DFT results

Crystal  Method  Remark  Result
amorphous Ti0.74Nb0.2Si0.06O2.1  r2SCAN+rVV10  a learned potential made the glass  harmonic lattice specific heat CV at 100 K 0.228 J/g·K; harmonic lattice specific heat CV at 150 K 0.367 J/g·K; harmonic lattice specific heat CV at 200 K 0.477 J/g·K; harmonic lattice specific heat CV at 250 K 0.561 J/g·K; harmonic lattice specific heat CV at 300 K 0.624 J/g·K; harmonic lattice specific heat CV at 400 K 0.707 J/g·K
amorphous Ti79La13Nb8 oxide  r2SCAN+rVV10  a learned potential made the glass  harmonic lattice specific heat CV at 100 K 0.217 J/g·K; harmonic lattice specific heat CV at 150 K 0.345 J/g·K; harmonic lattice specific heat CV at 200 K 0.447 J/g·K; harmonic lattice specific heat CV at 250 K 0.523 J/g·K; harmonic lattice specific heat CV at 300 K 0.579 J/g·K; harmonic lattice specific heat CV at 400 K 0.651 J/g·K
amorphous Zn57Sn43 oxide  r2SCAN+rVV10  a learned potential made the glass  harmonic lattice specific heat CV at 100 K 0.190 J/g·K; harmonic lattice specific heat CV at 150 K 0.276 J/g·K; harmonic lattice specific heat CV at 200 K 0.342 J/g·K; harmonic lattice specific heat CV at 250 K 0.390 J/g·K; harmonic lattice specific heat CV at 300 K 0.425 J/g·K; harmonic lattice specific heat CV at 400 K 0.469 J/g·K
amorphous W0.78Ca0.22  r²SCAN  a learned potential made the glass; the alloy has partly unmixed  harmonic lattice specific heat CV at 500 K 0.162 J/g·K; harmonic lattice specific heat CV at 600 K 0.162 J/g·K
amorphous AlYOx (Al:Y = 82:18)  r2SCAN+rVV10  a learned potential made the glass  harmonic lattice specific heat CV at 100 K 0.211 J/g·K; harmonic lattice specific heat CV at 150 K 0.358 J/g·K; harmonic lattice specific heat CV at 200 K 0.486 J/g·K; harmonic lattice specific heat CV at 250 K 0.590 J/g·K; harmonic lattice specific heat CV at 300 K 0.671 J/g·K; harmonic lattice specific heat CV at 400 K 0.782 J/g·K
amorphous Te0.77Ga0.23  r2SCAN+rVV10  a learned potential made the glass  harmonic lattice specific heat CV at 100 K 0.175 J/g·K; harmonic lattice specific heat CV at 150 K 0.196 J/g·K; harmonic lattice specific heat CV at 200 K 0.205 J/g·K; harmonic lattice specific heat CV at 250 K 0.209 J/g·K; harmonic lattice specific heat CV at 300 K 0.212 J/g·K; harmonic lattice specific heat CV at 400 K 0.215 J/g·K
amorphous SiZrOx (Si:Zr = 90:10)  r2SCAN+rVV10  a learned potential made the glass; the cells have voids  harmonic lattice specific heat CV at 100 K 0.246 J/g·K; harmonic lattice specific heat CV at 150 K 0.385 J/g·K; harmonic lattice specific heat CV at 200 K 0.502 J/g·K; harmonic lattice specific heat CV at 250 K 0.599 J/g·K; harmonic lattice specific heat CV at 300 K 0.681 J/g·K; harmonic lattice specific heat CV at 400 K 0.805 J/g·K
amorphous Si0.58C0.19H0.16O0.07 (2.481 g/cc)  r2SCAN+rVV10  a learned potential made the glass  harmonic lattice specific heat CV at 500 K 0.989 J/g·K; harmonic lattice specific heat CV at 600 K 1.04 J/g·K
amorphous aluminum yttrium oxynitride (Al0.53Y0.47O0.766N0.49)  r2SCAN+rVV10  a learned potential made the glass  harmonic lattice specific heat CV at 100 K 0.195 J/g·K; harmonic lattice specific heat CV at 150 K 0.311 J/g·K; harmonic lattice specific heat CV at 200 K 0.406 J/g·K; harmonic lattice specific heat CV at 250 K 0.479 J/g·K; harmonic lattice specific heat CV at 300 K 0.535 J/g·K; harmonic lattice specific heat CV at 400 K 0.608 J/g·K
amorphous Ge0.44Se0.29Sb0.14Te0.13  r2SCAN+rVV10  a learned potential made the glass  harmonic lattice specific heat CV at 100 K 0.204 J/g·K; harmonic lattice specific heat CV at 150 K 0.240 J/g·K; harmonic lattice specific heat CV at 200 K 0.256 J/g·K; harmonic lattice specific heat CV at 250 K 0.265 J/g·K; harmonic lattice specific heat CV at 300 K 0.270 J/g·K; harmonic lattice specific heat CV at 400 K 0.275 J/g·K
amorphous Si50B25Li25 oxide  r2SCAN+rVV10  a learned potential made the glass  harmonic lattice specific heat CV at 100 K 0.315 J/g·K; harmonic lattice specific heat CV at 150 K 0.491 J/g·K; harmonic lattice specific heat CV at 200 K 0.641 J/g·K; harmonic lattice specific heat CV at 250 K 0.766 J/g·K; harmonic lattice specific heat CV at 300 K 0.871 J/g·K; harmonic lattice specific heat CV at 400 K 1.03 J/g·K
amorphous Ge25Sb18S57  r2SCAN+rVV10  a learned potential made the glass  harmonic lattice specific heat CV at 100 K 0.244 J/g·K; harmonic lattice specific heat CV at 150 K 0.311 J/g·K; harmonic lattice specific heat CV at 200 K 0.351 J/g·K; harmonic lattice specific heat CV at 250 K 0.374 J/g·K; harmonic lattice specific heat CV at 300 K 0.389 J/g·K; harmonic lattice specific heat CV at 400 K 0.404 J/g·K
amorphous Ca0.5Si0.5O1.5  r2SCAN+rVV10  a learned potential made the glass  harmonic lattice specific heat CV at 500 K 0.901 J/g·K; harmonic lattice specific heat CV at 600 K 0.945 J/g·K
amorphous Ca0.68Zr0.2B0.07Mg0.05  r²SCAN  a learned potential made the glass; the alloy has partly unmixed  harmonic lattice specific heat CV at 500 K 0.514 J/g·K; harmonic lattice specific heat CV at 600 K 0.517 J/g·K
amorphous Si76B24 oxide  r2SCAN+rVV10  a learned potential made the glass  harmonic lattice specific heat CV at 500 K 1.01 J/g·K; harmonic lattice specific heat CV at 600 K 1.09 J/g·K
amorphous Hf0.48Ti0.22La0.2Ba0.1O1.8  r2SCAN+rVV10  a learned potential made the glass  harmonic lattice specific heat CV at 500 K 0.378 J/g·K; harmonic lattice specific heat CV at 600 K 0.390 J/g·K
amorphous In0.57Ga0.33Al0.1Ox  r2SCAN+rVV10  a learned potential made the glass  harmonic lattice specific heat CV at 500 K 0.485 J/g·K; harmonic lattice specific heat CV at 600 K 0.500 J/g·K
amorphous Co0.44Fe0.33B0.23  r²SCAN  a learned potential made the glass  harmonic lattice specific heat CV at 500 K 0.502 J/g·K; harmonic lattice specific heat CV at 600 K 0.511 J/g·K
amorphous Co0.74P0.18Zr0.08  r²SCAN  a learned potential made the glass  harmonic lattice specific heat CV at 500 K 0.426 J/g·K; harmonic lattice specific heat CV at 600 K 0.430 J/g·K
amorphous Ge0.35Te0.34As0.31  r2SCAN+rVV10  a learned potential made the glass  harmonic lattice specific heat CV at 100 K 0.198 J/g·K; harmonic lattice specific heat CV at 150 K 0.232 J/g·K; harmonic lattice specific heat CV at 200 K 0.247 J/g·K; harmonic lattice specific heat CV at 250 K 0.255 J/g·K; harmonic lattice specific heat CV at 300 K 0.260 J/g·K; harmonic lattice specific heat CV at 400 K 0.265 J/g·K
amorphous Te0.84As0.08Se0.08  r2SCAN+rVV10  a learned potential made the glass  harmonic lattice specific heat CV at 100 K 0.176 J/g·K; harmonic lattice specific heat CV at 150 K 0.192 J/g·K; harmonic lattice specific heat CV at 200 K 0.199 J/g·K; harmonic lattice specific heat CV at 250 K 0.202 J/g·K; harmonic lattice specific heat CV at 300 K 0.204 J/g·K; harmonic lattice specific heat CV at 400 K 0.206 J/g·K
amorphous Te0.75Se0.2Ge0.05  r2SCAN+rVV10  a learned potential made the glass  harmonic lattice specific heat CV at 500 K 0.214 J/g·K; harmonic lattice specific heat CV at 600 K 0.215 J/g·K
amorphous Si0.67B0.19Al0.08Ca0.06O1.81  r2SCAN+rVV10  a learned potential made the glass  harmonic lattice specific heat CV at 100 K 0.276 J/g·K; harmonic lattice specific heat CV at 150 K 0.429 J/g·K; harmonic lattice specific heat CV at 200 K 0.558 J/g·K; harmonic lattice specific heat CV at 250 K 0.666 J/g·K; harmonic lattice specific heat CV at 300 K 0.758 J/g·K; harmonic lattice specific heat CV at 400 K 0.900 J/g·K
amorphous Ti0.67Ge0.33Ox  r2SCAN+rVV10  a learned potential made the glass  harmonic lattice specific heat CV at 100 K 0.233 J/g·K; harmonic lattice specific heat CV at 150 K 0.363 J/g·K; harmonic lattice specific heat CV at 200 K 0.466 J/g·K; harmonic lattice specific heat CV at 250 K 0.546 J/g·K; harmonic lattice specific heat CV at 300 K 0.607 J/g·K; harmonic lattice specific heat CV at 400 K 0.689 J/g·K
amorphous Fe0.48P0.21Co0.17B0.14  r²SCAN  a learned potential made the glass  harmonic lattice specific heat CV at 500 K 0.525 J/g·K; harmonic lattice specific heat CV at 600 K 0.534 J/g·K
amorphous C0.65B0.26N0.09 (2.812 g/cc)  r2SCAN+rVV10  a learned potential made the glass  harmonic lattice specific heat CV at 100 K 0.102 J/g·K; harmonic lattice specific heat CV at 150 K 0.250 J/g·K; harmonic lattice specific heat CV at 200 K 0.429 J/g·K; harmonic lattice specific heat CV at 250 K 0.615 J/g·K; harmonic lattice specific heat CV at 300 K 0.793 J/g·K; harmonic lattice specific heat CV at 400 K 1.10 J/g·K
amorphous Zr0.76La0.24Ox  r2SCAN+rVV10  a learned potential made the glass  harmonic lattice specific heat CV at 100 K 0.173 J/g·K; harmonic lattice specific heat CV at 150 K 0.266 J/g·K; harmonic lattice specific heat CV at 200 K 0.336 J/g·K; harmonic lattice specific heat CV at 250 K 0.387 J/g·K; harmonic lattice specific heat CV at 300 K 0.422 J/g·K; harmonic lattice specific heat CV at 400 K 0.467 J/g·K
amorphous La0.32Lu0.3Al0.2Hf0.18O1.59  r2SCAN+rVV10  a learned potential made the glass  harmonic lattice specific heat CV at 500 K 0.366 J/g·K; harmonic lattice specific heat CV at 600 K 0.377 J/g·K
amorphous Te0.44Ga0.3Se0.16Ge0.1  r2SCAN+rVV10  a learned potential made the glass  harmonic lattice specific heat CV at 500 K 0.254 J/g·K; harmonic lattice specific heat CV at 600 K 0.255 J/g·K
amorphous silicon oxynitride (SiO1.505N0.33)  r2SCAN+rVV10  a learned potential made the glass  harmonic lattice specific heat CV at 100 K 0.235 J/g·K; harmonic lattice specific heat CV at 150 K 0.386 J/g·K; harmonic lattice specific heat CV at 200 K 0.517 J/g·K; harmonic lattice specific heat CV at 250 K 0.628 J/g·K; harmonic lattice specific heat CV at 300 K 0.723 J/g·K; harmonic lattice specific heat CV at 400 K 0.868 J/g·K
amorphous Fe74Zr13Si7Co6  r²SCAN  a learned potential made the glass; some cells are partly ordered  harmonic lattice specific heat CV at 100 K 0.235 J/g·K; harmonic lattice specific heat CV at 150 K 0.315 J/g·K; harmonic lattice specific heat CV at 200 K 0.356 J/g·K; harmonic lattice specific heat CV at 250 K 0.378 J/g·K; harmonic lattice specific heat CV at 300 K 0.391 J/g·K; harmonic lattice specific heat CV at 400 K 0.405 J/g·K
amorphous SiH (atomic ratio Si:H = 81:19, 2.246 g/cc)  r2SCAN+rVV10  a learned potential made the glass  harmonic lattice specific heat CV at 500 K 0.922 J/g·K; harmonic lattice specific heat CV at 600 K 0.957 J/g·K